DFT results

[HISS+SOC] Hf2CN4 in P-3m1, (10-11) surface, 5.7 Å film: theoretical electronic band gap = 4.4 eV
[r2SCAN+rVV10] Zr₂NbRh in #123, nickel-on-rhodium substitution (Ni_Rh), site fraction 1/8: substitutional energy = 1.1 eV